Computed values

With DFT (r2SCAN), we obtain for wurtzite LiF (P63mc) a hydrostatic piezoelectric coefficient d$_{h}$ of 4.7 pC/N, a lowest principal piezoelectric d coefficient (E ∥ polar axis) of -13.1 pC/N, a highest piezoelectric charge constant in shear of 36.0 pC/N and a largest squared coupling factor of the thickness-shear mode of 34.1 %. Calculations on Ba2TiSi2O8 (P4bm) with DFT (r2SCAN) yield a hydrostatic piezoelectric coefficient d$_{h}$ of 5.6 pC/N, a lowest principal piezoelectric d coefficient (E ∥ polar axis) of -1.0 pC/N, a highest piezoelectric charge constant in shear of 44.0 pC/N and a largest squared coupling factor of the thickness-shear mode of 25.5 %. With DFT (r2SCAN), we obtain for rhombohedral PZO (PbZrO$_{3}$) (R3c) a hydrostatic piezoelectric coefficient d$_{h}$ of 49.2 pC/N, a lowest principal piezoelectric d coefficient (E ∥ polar axis) of 11.5 pC/N, a highest piezoelectric charge constant in shear of 103.6 pC/N and a largest squared coupling factor of the thickness-shear mode of 41.0 %. Calculations on wurtzite magnesium selenide with DFT (r2SCAN) yield a hydrostatic piezoelectric coefficient d$_{h}$ of 0.7 pC/N, a lowest principal piezoelectric d coefficient (E ∥ polar axis) of -4.7 pC/N, a highest piezoelectric charge constant in shear of 13.4 pC/N and a largest squared coupling factor of the thickness-shear mode of 5.7 %. With DFT (r2SCAN), we obtain for LiInS2 (Pna21) a hydrostatic piezoelectric coefficient d$_{h}$ of 0.4 pC/N, a lowest principal piezoelectric d coefficient (E ∥ polar axis) of -5.3 pC/N, a highest piezoelectric charge constant in shear of 11.9 pC/N and a largest squared coupling factor of the thickness-shear mode of 4.2 %. With DFT (r2SCAN), we obtain for hexagonal Sm$_{3}$CuSnS$_{7}$ (P6$_{3}$) a hydrostatic piezoelectric coefficient d$_{h}$ of 11.7 pC/N, a lowest principal piezoelectric d coefficient (E ∥ polar axis) of -14.7 pC/N, a highest piezoelectric charge constant in shear of 43.9 pC/N and a largest squared coupling factor of the thickness-shear mode of 14.6 %. Calculations on Li5Nb5W3O24 (R3) with DFT (r2SCAN) yield a hydrostatic piezoelectric coefficient d$_{h}$ of 9.6 pC/N, a lowest principal piezoelectric d coefficient (E ∥ polar axis) of 0.1 pC/N, a highest piezoelectric charge constant in shear of 165.9 pC/N and a largest squared coupling factor of the thickness-shear mode of 66.7 %. Calculations on monoclinic RbNbOCl$_{4}$ (C2) with r²SCAN+rVV10 yield a hydrostatic piezoelectric coefficient d$_{h}$ of 8.4 pC/N, a lowest principal piezoelectric d coefficient (E ∥ polar axis) of -8.4 pC/N, a highest piezoelectric charge constant in shear of 24.2 pC/N and a largest squared coupling factor of the thickness-shear mode of 10.1 %.